Simulation summary

Crystal & Symmetry & System & Theory & Remark & Result & expt. \\
\hline
Ni & Im-3m & - & GGA-PBE & - & magnetic moment 0.52 μB/atom & Ni (bcc, Im-3m): saturation moment per atom 0.52 μB (film, grown on GaAs(100), thickness up to 3.5 nm) \\
Al2InScN4 & No. 82 & - & r²SCAN & - & unit cell dimension a 4.698 Å; c 9.068 Å & - \\
Sn2GeSe6 & No. 162 & - & r²SCAN & doubtful: it includes the strain energy of another functional's geometry & formation energy per atom -0.32 eV atom⁻¹ & - \\
SnO (stannous oxide) & No. 31 & - & SCAN & - & conduction-band effective mass 0.33 m_0 & - \\
GaInAsBi & No. 156 & (11-20) surface plane, 6.5 Å film & HSE03 & - & calculated electronic band gap 0.80 eV & - \\
ZrWC2 & P-6m2 & (11-20) surface, 6.1 Å film & WC & doubtful: it includes the strain energy of another functional's geometry & surface energy per unit area 2.79 J m⁻² & - \\
PbMg4P2As2 & No. 123 & neutral Mg_Pb, 36-atom cell, from the pure elements & PET-OMAD-S (machine-learned potential) & - & formation energy -0.57 eV & - \\
δ′-niobium mononitride & - & (10-10) surface plane, 10.3 Å film & GGA-PBE & - & E_vac − EF 3.70 eV & NbN (phase not stated): work function 3.92 eV \\
ordered Ge1.5Si1.5N4 & No. 166 & C_N (next to 2 Ge and 2 Si), 3.12% C & HSE06@PBE & - & calculated largest energy gap near the Fermi level 2.094 eV; calculated gap between the highest occupied and lowest unoccupied levels 0.966 eV; total magnetic moment per cell 1 μB; largest atomic spin magnetic moment 0.155 μB & - \\
BiMnSbTe4 & - & neutral V_Te (next to 3 Sb) in a sheet, 28-atom cell & GGA-PBEsol & doubtful: the moment doesn't fit the electron count, so bands are partly filled on this k-mesh & total magnetic moment per cell 19.56 μB; largest atomic spin magnetic moment 4.016 μB & - \\
InAl5N6 & P3m1 & Ge substituting for Al (site 1 of 5), 6.67% Ge & HSE06+D3(BJ) & doubtful: the moment doesn't fit the electron count, so bands are partly filled on this k-mesh & calculated largest energy gap near the Fermi level 1.109 eV; calculated gap between the highest occupied and lowest unoccupied levels 0.000 eV; total magnetic moment per cell 0.556 μB; largest atomic spin magnetic moment 0.044 μB & - \\
MnCa3O4 & No. 12 & (0 1 0) surface plane, 8.3 Å film & PBE+U & - & magnetic moment 0.62 μB/atom & - \\
Zn3CaF8 & No. 221 & - & PBE+D3(BJ) & - & directionally averaged hole effective mass (harmonic mean) 2.190 m_0 & - \\
ordered Mg0.5Zn0.5O & No. 156 & neutral V_Mg (site 1 of 3), 36-atom cell & r²SCAN & doubtful: the moment doesn't fit the electron count, so bands are partly filled on this k-mesh & total magnetic moment per cell 1.75 μB; largest atomic spin magnetic moment 0.386 μB & - \\
SnGeO4 & I41md & (110) surface, 4.7 Å film & GGA-PBE & - & mean NN distance 1.893 Å; geometric slab thickness excluding atomic radii 4.369 Å; shortest interatomic distance 1.837 Å & - \\
GdC2 & I4/mmm & (110) surface, 5.2 Å film & GGA-PBEsol & not the ground state & E_vac − EF 2.64 eV & - \\
γ-MoC & P-6m2 & neutral Mo vacancy, 36-atom cell, C-rich & GGA-PBE & - & formation energy 5.44 eV & - \\
1T-platinum diselenide & - & ultrathin sheet, 3 layers & LDA & - & E_vac − EF 4.96 eV & - \\
Co2HfSi2 & I4/mmm & (100) surface, 3.7 Å film & SCAN & - & calculated electronic band gap 0.00 eV & - \\
GeH (germanium monohydride) & No. 164 & ultrathin sheet, 2 layers & MS2 & - & conduction-band effective mass 0.07 m_0 & - \\
MoGeSi & C2/m & (110) surface, 9.0 Å film & GGA-PBEsol & - & mean NN distance 2.554 Å; geometric slab thickness excluding atomic radii 7.929 Å; shortest interatomic distance 2.510 Å & - \\
NbSiC2 & No. 186 & neutral O_i, 32-atom cell & BLYP & - & density of states within about 0.4 eV of the Fermi energy 0.367 states/eV per atom & - \\
Ni3Hf & No. 194 & (0001) surface plane, 6.4 Å film & RPBE & - & E_vac − EF 4.22 eV & - \\
ordered Zr0.5Ti0.5N & No. 187 & - & GGA-PBE & doubtful & average electron speed at the Fermi level 4.299 10⁵ m/s & - \\